Simulation summary

anatase TiO2 with 2 La for Ti and 2 interstitial H in 8 formula units, lowest arrangement found, stress-free, space group P-1 | r2SCAN+rVV10 (remark: not checked against measurements; the anatase cell is partly reconstructed) | mean distance between titanium and its coordinating neighbours: 1.901 Å | smallest nearest-neighbor distance around Ti: 1.776 Å | ECN of Ti: 4.9 | maximum displacement d_max of Ti from its ideal site: 0.83 Å | mean distance between lanthanum and its coordinating neighbours: 2.450 Å | smallest nearest-neighbor distance around La: 2.375 Å
clean (0001) facet of Ru, reaction MoCl5 → MoCl4* + Cl* at a full inhibitor layer of 3-hexyne (bound by hexyne → C6H9* + ½ H2; 3.2 per nm²), 1.57 nm² supercell, gas pressure 10 Pa | transition-state theory on rev-vdW-DF2//r2SCAN+rVV10 (remark: not checked against measurements; an unconfirmed saddle; each molecule is taken to wait as the bound ion; the adsorbed precursor is ionized, so this holds only at about one per cell; with estimated vibrations) | Arrhenius E_a of the reaction from the adsorbed state at 400 °C: 0.73 eV | decadic logarithm of the rate coefficient in s⁻¹ for reaction out of the adsorbed state at 400 °C: 6.0 | log10 of the one-way (forward) rate per site in s⁻¹ at 400 °C, with no reverse reaction: 1.7
gas-phase reaction WF5 + NH3 → WF4(NH2) + HF | PBE0-D3(BJ)//ωB97M-V (remark: not checked against measurements; the reactants first form a complex; the barrier from the reactants' complex may be much higher) | ΔH^‡ at 298 K for one step, referenced to isolated reactants: -15.5 kJ/mol
Σ7 (321)[-111] symmetric tilt grain boundary in rock-salt TiN | PBEsol + Landauer transport (remark: the same calculation in r2SCAN missed its lab check on pure metals' clean boundaries) | RA product: 1.04 fΩ m² | average probability of electron reflection: 57.0 % | areal Landauer conductance: 0.5492 ×10¹⁵ S/m²
silanol-terminated SiO₂ (α-cristobalite, (101) face) with 4.9 single ≡Si–OH sites per nm², Cl atom (in Cl3HOTa; bonded to Ta; Cl-Ta 2.38 Å; one of 2 alike) of the adsorbed product of the step O-TaCl4* + H2O → O-TaCl3(OH)* + HCl (earlier: TaCl5 binds at O-H and loses Cl as HCl), coverage 0.61 × 10¹⁴ cm⁻² | HSE06 ΔSCF on r2SCAN+rVV10 geometries (remark: its lab check passed, but had no case like this; the product may have lower forms) | chlorine 2p3/2 ionisation energy referred to the adsorbate-free surface's vacuum level after calibration against a single measured line: 204.81 eV
CoCp2 adsorbed on β-Si3N4(0001) with 6.0 F and 6.0 NH per nm², coverage 0.67 per nm², intact | r2SCAN+rVV10 | net atoms-in-molecules (Bader) charge on the adsorbate: 0.04 e | change in vacuum level on adsorption: -0.16 eV | absolute net spin population of the adsorbate from Hirshfeld analysis: 0.99 Bohr magnetons
gas-phase dissociative electron attachment e⁻ + SiH(NMe2)2 → Si(NMe2)2 + H⁻ | ωB97M-V//ωB97X-D3(BJ) (remark: not checked against measurements) | thermodynamic threshold energy at 0 K: 0.97 eV
diamond cubic Si, Au–Al complex (Au(Si)–Al(Si)), charge state -1, total spin 1/2, point group approx. Cs | r2SCAN on HSE06 geometries | summed spin population Σρ(Al): 0.01 electrons | summed spin population Σρ(Au): 0.16 electrons | summed spin population Σρ(Si): 0.83 electrons
Si₂Cl₆ on hydroxylated bixbyite Y₂O₃(111) with 3.1 bridging OH per nm², intact molecule, surface coverage 0.52 nm^-2 | RPBE-D3//r2SCAN+rVV10 (remark: not checked against measurements; partly dissociated, with a bond stretched by over 18%; at best metastable, as a reacted form is lower in r2SCAN+rVV10) | adsorption energy (negative if bound): -2.17 eV
the gas-phase dissociation Al(vinyl)Cl2⁺ → Al(vinyl)Cl⁺ + Cl | ωB97M-V//ωB97X-D3(BJ) (remark: not checked against measurements) | energy of dissociation at 0 K: 2.26 eV
NiSi₂, (021) surface plane, fluorite structure, unreconstructed, terrace ending in a whole Si-Ni-Si layer, vicinal to (111), third lowest-energy edge termination in PBEsol at midway chemical potentials, whose least coordinated atom is Si with 4 neighbours, stoichiometric | LDA on rescaled PBEsol geometries (remark: not checked against measurements) | E_vac − E_F: 5.04 eV
Sn_Nb at the 180° (112̄0) DW in R3c-LiNbO₃, Y wall, defect charged -1, at (0.5, 0.5, 0.5) of the rhombohedral cell of the unpolarized parent, 82 Å² of wall for each defect | HSE06 on r2SCAN+rVV10 geometries (remark: not checked against measurements; uncorrected for its images' field, which can attract the wall) | migration barrier for the domain-wall step through the defect, easier direction: 0.108 eV | domain-wall step barrier through the defect, harder direction: 0.109 eV | overall barrier to wall passage through the defect, lower-barrier direction: 0.385 eV | overall activation energy for the domain wall to cross the defect, harder direction: 0.390 eV
Mg-doped rutile TiO₂ with 1 Mg replacing Ti and 2 interstitial H per 8 formula units, Cm symmetry, lowest in energy of the configurations tested, zero-stress cell, axes as in ideal rutile (a ≤ b), single domain at constant strain and 0 K | LDA (remark: the same calculation in r2SCAN+rVV10 missed its lab check; undoped rutile TiO2 comes out much too soft) | minimum principal static relative permittivity: 44.6 | middle eigenvalue of the static dielectric tensor: 46.9 | largest principal static dielectric constant: 84.6
w-Zn₀.₆₇Mg₀.₃₃O with 12.5% Ga and 6.25% compensating vacancies on the cation sublattice, stress-free, Zn₂₃Mg₁₆Ga₆O₄₈ SQS supercell, one configuration | r2SCAN+rVV10 | Bader charge of Zn (average): 1.28 e | Bader charge of Mg (average): 1.74 e | Bader charge of Ga (average): 1.92 e | Bader charge of O (average): -1.43 e
amorphous In-Ga-Zn-O (In:Ga:Zn = 1:3:6), Zn atom (bonded to 4 O; 3.62 Å from the defect) at an O vacancy (charge +2; the missing O was bonded to 1 In and 2 Zn; nearest metals In at 2.3 Å, Zn at 2.6 Å, Zn at 2.9 Å, Zn at 2.9 Å and Zn at 3.1 Å) | HSE06 on r2SCAN geometries (remark: such values missed their lab check; a learned potential made the glass) | electric quadrupole interaction constant C_Q(⁶⁷Zn): 25.8 MHz
gaseous Ta(O)H2, name: dihydridooxotantalum | PBE0-D3(BJ)//ωB97X-D3(BJ) (remark: not checked against measurements) | VIE: 8.55 eV | adiabatic ionization energy: 8.18 eV | vertical electron affinity: 1.01 eV
a free-standing (100) film of 6 cation layers cut from monoclinic (P21/c) ZrO2, at -1.5% biaxial strain, bare | r2SCAN+rVV10 (remark: not checked against measurements) | longitudinal in-plane stress along the cell's 5.16 Å side in an equally strained bulk crystal (tension taken as positive): -6.88 GPa | yy component of the bulk stress tensor at equal strain (x along the 5.16 Å cell vector, z along the film normal, positive for tension): -4.24 GPa | bulk shear stress magnitude τ at the same strain (in-plane, along the 5.16 Å cell edge): 0.01 GPa | surface stress f along the 5.16 Å cell axis (f > 0 for tension): 1.42 N/m | surface stress τ transverse to the 5.16 Å unit-cell edge (τ > 0 tensile): -1.03 N/m | surface shear stress magnitude along the 5.16 Å cell vector: 0.00 N/m
amorphous In-Ga-Zn oxide (In:Ga:Zn = 4:1:1), O atom (bonded to 4 In; 2.22 Å from the defect) at an O vacancy (charge 0; the missing O was bonded to 4 In; nearest metals In at 1.7 Å, In at 1.9 Å, In at 2.4 Å, In at 2.7 Å and In at 3.5 Å) | HSE06 on r2SCAN geometries (remark: such values missed their lab check; a learned potential made the glass; the sign means little, as η is near 1) | nuclear quadrupole coupling constant C_Q of ¹⁷O: -1.79 MHz
amorphous In-Ga-Zn oxide (In:Ga:Zn = 2:1:1), O atom (neighbours Ga at 1.98 Å (which has 4 O), Zn at 2.02 Å (3 O), In at 2.17 Å (5 O), In at 2.25 Å (6 O); 2.52 Å from the defect) at an O vacancy (charge +1; the missing O was bonded to 2 In and 2 Zn; nearest metals Zn at 1.9 Å, Zn at 2.0 Å, In at 2.4 Å, In at 2.5 Å and Ga at 3.3 Å) | HSE06 on r2SCAN geometries (remark: a learned potential made the glass; it may ionize in a larger cell; this form is never the stable one in HSE06) | l = 0 component of the spin population in the atom's PAW augmentation sphere: 0.010 electrons | p spin population ρ_p inside the atom's PAW sphere: 0.029 electrons
the gas-phase dissociative electron attachment e⁻ + Ta(NEt)I3 → TaI3 + NEt⁻ | B2GP-PLYP-D3(BJ)//ωB97X-D3(BJ) (remark: not checked against measurements; a ground state's spin is unsure) | thermodynamic threshold energy at 0 K: 6.56 eV
gas-phase oxidative addition of SiH₂Cl₂ to RhCl(CO) to form RhH(SiHCl₂)Cl(CO) | r2SCAN-D4//ωB97X-D3(BJ) (remark: the same calculation in ωB97M-V missed its lab check on activation energies; a lower saddle may exist) | H(TS) − H(separated reactants) at 298 K for triplet step 2 of 2: -2.5 kJ/mol
metathesis reaction MoO₂Br₂ + Al(C₂H₅)₃ → MoO₂(C₂H₅)Br + Al(C₂H₅)₂Br in the gas phase | ωB97X-D3(BJ) | distance between the Mo and Br atoms of the reacting bond in the first reactant: 2.38 Å | BO_Mayer(Mo–Br) of the reacting bond in reactant 1: 1.03 | Hirshfeld partial charge on the Mo atom of the first reactant: 0.83 e | internuclear distance of the reacting Al–C bond in the second reactant: 1.96 Å | Mayer's bond order for the reacting aluminum-carbon bond in the second-listed reactant: 1.03 | Hirshfeld charge of the aluminum atom in the second reactant: 0.57 e
gaseous SeClBr | PBE0-D3(BJ) | permanent dipole moment: 0.90 D | E_HOMO: -6.92 eV | theoretical H-L gap: 4.02 eV | ZPE: 5.2 kJ/mol | S°(298 K): 312 J/(mol K) | ω of the strongest IR band (harmonic): 422 cm^-1
gas-phase silyl-transfer TS leading from the reactants TaCl₅ and SiH₂Cl₂ to the products Ta(SiHCl₂)Cl₄ and HCl, along the singlet reaction coordinate | ωB97X-D3(BJ) | length of the developing hydrogen–chlorine bond: 1.41 Å | Mayer bond order (MBO) of the H–Cl bond being formed: 0.62
gaseous Mo(NtBu)F2, name: (tert-butylimido)difluoromolybdenum | ωB97M-V//ωB97X-D3(BJ) | positive-ion energy change on relaxing from the neutral's geometry: -0.53 eV | anion relaxation energy (E_relaxed − E_neutral geometry): -0.07 eV
amorphous In₂O₃ (a-In₂O₃), In atom (bonded to 5 O; 3.24 Å from the defect) at interstitial H (charge -1; as a hydroxyl; nearest metals In at 2.7 Å, In at 2.7 Å, In at 2.8 Å, In at 3.0 Å and In at 3.1 Å) | HSE06 on r2SCAN geometries (remark: such values missed their lab check, which had only other elements; a learned potential made the glass; it may ionize in a larger cell; metals trap two of the electrons, and in HSE06 such forms are almost never as stable as charge +1) | ¹¹⁵In quadrupole coupling C_Q (eQV_zz/h): 250 MHz
aqueous cleavage of the Sn-O bond of Sn(OH)3-OGa(OH)2(H2O) (a cluster model of an oxide of In, Ga, Zn or Sn, such as IGZO or ITO) by HCl, reactants plus 3 explicit H2O, preformed etchant complex conc. 1 M, incoming group attaches to the metal first | r2SCAN-D4/SMD//B3LYP-D4 (remark: this method missed its lab check; the metal has fewer neighbors than in many solids, so may react far more easily than its film; the metal may hold too few waters; ωB97M-V's barriers on metals are below measured ones; forms with a further bridge, which can be much lower, were left out) | overall free-energy barrier ΔG‡ (25 °C, largest climb from the reactants or any earlier minimum): 47.4 kJ/mol | decadic logarithm of the Eyring–Polanyi rate per bond in s⁻¹ at 25 °C with the pre-formed etchant complex at 1 mol dm⁻³: 4.5
InGaZnO₄ quenched into the amorphous state at 270 K ps⁻¹, Ga atom (bonded to 4 O; 2.73 Å from the defect) at interstitial H (charge -1; as H on metal; nearest metals Zn at 1.7 Å, In at 2.0 Å, Zn at 2.1 Å, Ga at 2.7 Å and Ga at 3.4 Å) | r2SCAN (remark: such values missed their lab check; a learned potential made the glass; usually not the lowest form at this charge) | ⁷¹Ga quadrupolar coupling constant C_Q: -20.3 MHz | asymmetry η_Q of the quadrupole coupling tensor: 0.60
HCO* -> CH* + O* on PtSi(011) with Si termination, in the b < a < c setting | rev-vdW-DF2 (remark: not checked against measurements; the surface itself rearranges) | ΔE_rxn (species adsorbed separately): 0.17 eV
otherwise H-covered 3C-SiC(001)-2×1, band of the C-C stretch of CH bonded to C and Si (one mode per cell) at the reacting site after the step C2H2(g) → C2H2* (at the two atoms of one dimer (bare Si and bare Si)), slab model with a cell area of 1.5 nm² | rev-vdW-DF2 (remark: the product may have lower forms) | harmonic vibrational wavenumber ν̃: 1439 cm^-1
a shorted capacitor of wurtzite AlN (0001) between NbN(110) electrodes, 8 cation planes thick, rock-salt NbN strained to fit the film, abrupt single-domain model | PBEsol on r2SCAN+rVV10 geometries (remark: not checked against measurements) | out-of-plane electric field in the film (negative when opposite to the polarization): -3.7 MV/cm
first intermediate in the aqueous cleavage of the Si-O bond of Si(OH)F2-OSiH3 (a cluster model of SiO2) by water (helped by H2PO4⁻), 3 further explicit waters, etchant at 1 mol/L, associative path; at this point: adduct | B3LYP-D4/C-PCM | distance between the central Si and the leaving O: 1.646 Å